BaPO3F [P21/c], (10-1) surface, OF termination above F, from the bulk band edges / DFT (r2SCAN) / electron affinity: 0.63 eV
MnGe2F6 [C2/c], (001) surface, F termination above GeF2, from the bulk band edges / hybrid DFT (HSE06) / electron affinity: 2.07 eV
La2Cu2O5 [Pbam], (110) surface, a half-occupied layer of O termination above La, from the bulk band edges / hybrid DFT (HSE06) / electron affinity: 1.54 eV
BaAs2 [Pc], (011) surface, As termination above As, from the bulk band edges / hybrid DFT (HSE06) / electron affinity: 2.92 eV
Sr6Y2Al4O15 [C2], (100) surface, Sr termination above O, from the bulk band edges / hybrid DFT (HSE06) / electron affinity: -2.12 eV
ordered Cd0.75Zn0.25Te [I-42m], (110) surface, CdZnTe2 termination above Te, from the bulk band edges / hybrid DFT (HSE06) / electron affinity: 4.03 eV
ordered Sn0.5Ge0.5Te [R-3m], (10-14) surface, SnGeTe2 termination above SnGeTe2, from the bulk band edges / r2SCAN+rVV10 / electron affinity: 3.87 eV
AgCoF3 [R-3c], (10-14) surface, F termination above AgCoF, from the bulk band edges / r2SCAN+U / electron affinity: 4.56 eV
LaSeF [P63/mmc], (0001) surface, a half-occupied layer of Se termination above LaF, from the bulk band edges / DFT (r2SCAN) / electron affinity: 4.72 eV
Ba3Cr2O8 [C2], (001) surface, Ba termination above 3 O, from the bulk band edges / r2SCAN+U / electron affinity: 1.83 eV
triclinic RuP4, (22-1) surface, 2 P termination above Ru3P8, from the bulk band edges / DFT (r2SCAN) / electron affinity: 4.05 eV
AuSc3O6 [P-1], (100) surface, O termination above Sc, from the bulk band edges / hybrid DFT (HSE06) / electron affinity: 3.05 eV